DFT results

When LiAlP₂S₆ in C2/c, No. 15 is calculated with HSE06, the calculated monolayer band gap is 3.94 eV.
We ran HSE06 on LiSrSeCl in R3̄m, No. 166 and found that its calculated monolayer band gap is 4.47 eV.
We ran r²SCAN+rVV10 on Ni₅GaSe₂ in I4/mmm, No. 139 and found that its calculated monolayer band gap is 0.00 eV.
We ran r²SCAN+rVV10 on Sn3F8 in P21/c and found that its calculated monolayer band gap is 4.05 eV and its calculated SOC-included band gap E_g of the monolayer is 4.04 eV.
When Sr(ClO4)2·4H2O in P-1 is calculated with HSE06, the calculated monolayer band gap is 7.73 eV.
When CdS2O3·2H2O in P21/c is calculated with HSE06, the calculated monolayer band gap is 4.88 eV.
We ran HSE06 on WTe₂ in P6̄m2, No. 187 and found that its calculated monolayer band gap is 1.48 eV.
When Zr(HPO₃)₂ in P3̄m1, No. 164 is calculated with HSE06, the calculated monolayer band gap is 6.15 eV.